Calculated properties

Q: What does r²SCAN + one-dimensional multiphonon theory with HSE06 coupling give for vanadium (V, which isn't a vacancy) on Si's site next to interstitial H in 4H-SiC (space group P63mc) (on the quasi-cubic site of Si, net spin 1 μB at charge +1 and 2 μB at charge 0) (remark: from an extrapolated curve; other routes probably dominate; such values missed their lab check badly, and real capture can be far faster)?
A: The direct multiphonon capture cross-section at 300 K (electron capture at charge +1) is 7.9e-20 cm².

Task: estimate the DD-r²SCAN + one-dimensional multiphonon theory with HSE06 coupling result for the Al–Al complex (AlHf–AlHf) in monoclinic hafnium dioxide (net magnetization 1 μB (q = -1), 0 μB (q = -2), metastable geometry for q = -2) (remark: one charge is never the lowest (negative U); one vibration describes it poorly; the carrier changes its orbital on the way; the host also self-traps holes; from an extrapolated curve; near or past the s-wave limit, so it only shows fast capture; such values missed their lab check badly, and real capture can be far faster).
Answer: direct multiphonon capture cross-section at 300 K (hole capture at charge -2) 5.3e-12 cm²

Q: What does HSE06 + one-dimensional multiphonon theory give for Fe on Ti's site in anatase TiO2 (space group I41/amd) (net spin 4 μB at charge 0 and 5 μB at charge -1) (remark: the host also self-traps holes; other routes probably dominate; such values missed their lab check badly, and real capture can be far faster)?
A: The direct multiphonon capture cross-section at 300 K (hole capture at charge -1) is 6.6e-17 cm², the direct multiphonon capture cross-section at 150 K (hole capture at charge -1) is 1.4e-16 cm², the direct multiphonon capture cross-section at 450 K (hole capture at charge -1) is 4e-17 cm², the direct multiphonon capture coefficient at 300 K (hole capture at charge -1) is 6.3e-10 cm³/s and the activation energy of the capture cross-section near 300 K (hole capture at charge -1) is -0.03 eV.

Task: estimate the HISS + one-dimensional multiphonon theory with HSE06 coupling result for an Au dopant on a Zr site (AuZr) in monoclinic zirconium oxide (space group P21/c) (net magnetization 1 μB (q = -4), 0 μB (q = -5)) (remark: it has rearranged away from the named sites; one charge is never the lowest (negative U); an unsure charge correction; other routes probably dominate; the repulsion is overstated; such values missed their lab check badly, and real capture can be far faster).
Answer: direct multiphonon capture cross-section at 300 K (electron capture at charge -4) 1.7e-22 cm²